Computed values

According to r2SCAN+rVV10, Rb4Ce3BiS8 (space group R-3m) has an effective mass of electrons of 11.00 m₀.
According to r²SCAN, ZrIrGa (space group Pnma, no. 62) has a formation energy of -0.91 eV atom⁻¹.